| Crystal | Space group | System | Method | Remark | Result |
|---|---|---|---|---|---|
| CH2NH adsorbate on the Hf/N-terminated HfN(100) facet | - | - | rev-vdW-DF2 | - | minimum adsorbate–surface C–Hf distance 2.35 Å; minimum adsorbate–surface N–Hf distance 2.05 Å; intramolecular C–H bond length of the adsorbed species 1.11 Å; intramolecular C–N bond length of the adsorbed species 1.48 Å; intramolecular N–H bond length of the adsorbed species 1.02 Å |
| an isolated pair of neutral Cu and Ga atoms | - | lowest electronic state found, positive if the Ga end is positive | scalar-relativistic r²SCAN | - | dipole at 0.6 Å internuclear separation 0.65 D; dipole at 0.7 Å internuclear separation -0.20 D; dipole at 0.8 Å internuclear separation -0.08 D; dipole at 0.9 Å internuclear separation 0.02 D; dipole at 1 Å internuclear separation -0.86 D; dipole at 1.1 Å internuclear separation 0.55 D |
| gaseous dichlorodioxotungsten (WO2Cl2) | - | W atom (bonded to 2 O and 2 Cl), molecule in isolation | RPBE ΔSCF on r²SCAN+rVV10 geometries | its lab check passed, but lacked some of these elements; its calibration, in a metal, may not carry over; less sure for a transition metal in a compound | W 4f7/2 core-electron binding energy (CEBE) relative to vacuum after calibration to a single measured line 41.90 eV |
| Rh(CH3C(CH2)CH3)Cl2 adsorbed on the Al/Rh-terminated RhAl(110) surface | - | - | rev-vdW-DF2 | some starts fell apart, so it may be short-lived | net Bader charge of the adsorbate -1.29 e; work function shift on adsorption at 1 adsorbate per 1.01 nm² -0.69 eV; highest unscaled harmonic adsorbate frequency ω_max 3109 cm^-1 |
| GaN(0001) with 0.75 ML NH2 and 0.25 ML NH3 on the top-layer Ga atoms | - | band of the antisymmetric N-H stretch of weakly hydrogen-bonded NH2 bonded to Ga (the lower in wavenumber of 2 such; 3 modes per cell), cell covering 1.0 square nanometres | GGA-PBEsol | the slab has an unscreened polarization field | ω_harm (intensity-weighted mean) 3378 cm^-1 |
| Ge-doped BaTiO3 perovskite (1 Ge replacing Ti per 8 f.u.) | - | space group R3m, zero stress, pseudocubic axes with a ≤ b ≤ c | r²SCAN+rVV10 | not checked against measurements; the cell is polar, so this may be a frozen ferroelectric's response; includes local shifts around the defects | ionic polarization calculated from formal charges 17.4 μC/cm2 |
| an N dangling bond (backed by three Ga) with added H near the interface of Al2SiO5 on GaN(0001) | - | 1.2 Å into the GaN from interface 2, the N face, (000-1), of GaN against Al2SiO5 | r²SCAN | one site in one model; a lower structure may be missing; not checked against measurements | defect passivation energy with a reservoir of H2 molecules and a mid-gap Fermi level in GaN (negative for an exothermic reaction) -2.41 eV |
| LaPd2Ga2 | P4/nmm | relaxed using the r2SCAN functional | LAK + Boltzmann transport with a constant mean free path | not checked against measurements; a lower, magnetic state may exist | transverse orbital magnetoresistance Δρ/ρ at Bλ = 100 T nm (averaged over three axes) 3.2 %; transverse orbital magnetoresistance Δρ/ρ at Bλ = 1000 T nm (averaged over three axes) 75 %; orbital LMR at B × MFP = 100 T nm (mean of three axes) 1.5 %; orbital LMR at B × MFP = 1000 T nm (mean of three axes) 23 % |
| amorphous In-Zn oxide (In:Zn = 1:1) | - | O atom (bonded to 2 In and 2 Zn at 1.94 to 2.34 Å), defect-free, quenched sample 3 | r²SCAN | such values missed their lab check; a learned potential made the glass | nuclear quadrupole coupling constant C_Q of ¹⁷O -1.75 MHz; ηQ 0.63 |
| a Ga dangling bond (backed by three As) near the interface of Al2O3 on In0.5Ga0.5As(110) | - | 1.1 Å into the In0.5Ga0.5As from interface 1, the upper (110) face of In0.5Ga0.5As against Al2O3 | HSE06 | one site in one model; this method missed its lab check | Fermi-contact term A_iso for Ga-69, atom of highest spin density, q = 0 1129.7 MHz |
| In-Ga-Zn oxide (amorphous, 2:1:2 metal atomic ratio) | - | Zn atom (bonded to 5 O; 3.73 Å from the defect) at an O vacancy holding one H (charge +1; as H on metal; the missing O was bonded to 2 In, 1 Ga and 1 Zn; nearest metals Zn at 1.9 Å, In at 2.2 Å, Ga at 2.4 Å, In at 2.6 Å and Zn at 3.1 Å) | r²SCAN | such values missed their lab check; a learned potential made the glass | QCC C_Q for Zn-67 13.3 MHz; ηQ 0.53 |
| anatase TiO2/GeO2 (001) superlattice | - | 3 and 1 cation planes in turn, stress-free, space group P-4m2, the ideal anatase cell's axes a ≤ b, single domain at 0 K and fixed strain | r²SCAN+rVV10 with PBEsol's Born charges and ε∞ | this method missed its lab check | εr (E ⊥ layers, between ±1 MV/cm) 17.7; induced polarization perpendicular to the layers at E = 1 MV/cm 1.48 μC/cm2; stored energy density ∫E dP from 0 to 1 MV/cm normal to the layers 0.75 J/cm³ |
| amorphous In-Ga-Zn oxide (In:Ga:Zn = 1:3:2) | - | Zn atom (bonded to 4 O; 3.27 Å from the defect) at interstitial H (charge -1; as a hydroxyl; nearest metals Ga at 2.4 Å, Zn at 2.6 Å, In at 3.0 Å, Ga at 3.1 Å and Zn at 3.3 Å) | r²SCAN | such values missed their lab check; a learned potential made the glass; metals trap two of the electrons, and in HSE06 such forms are almost never as stable as charge +1; includes a lasting rearrangement of the glass | QCC C_Q for Zn-67 22.4 MHz; ηQ 0.30 |
| In-Ga-Zn oxide (amorphous, 2:1:1 metal atomic ratio) | - | O atom (bonded to 1 In, 1 Ga and 1 Zn; 2.86 Å from the defect) at an O vacancy (charge 0; the missing O was bonded to 4 In; nearest metals In at 1.7 Å, In at 1.9 Å, In at 2.4 Å, In at 2.7 Å and In at 3.6 Å) | r²SCAN | such values missed their lab check; a learned potential made the glass | nuclear quadrupole coupling constant C_Q of ¹⁷O 2.75 MHz; ηQ 0.78 |
| electron-impact dissociative attachment of GeH(OH)3 gas forming Ge(OH)3 and H⁻ | - | - | ωB97M-V//ωB97X-D3(BJ) | not checked against measurements | thermochemical reaction threshold ΔE(0 K) 2.71 eV |
| clean GaAs(110) surface | - | reaction Zn(CH3)2(g) → ZnCH3* + CH3* (dissociative adsorption; ZnCH3 goes to the As atom and CH3 to the Ga atom) at two top atoms that surface each other across a trough (bare Ga and bare As), cell cross-section 1.35 nm² parallel to the surface | HSE06-D3(BJ)//r²SCAN+rVV10 | not checked against measurements | precursor-state adsorption energy before reaction (negative = bound) -0.82 eV; energy of the product relative to the separated reactants -1.04 eV |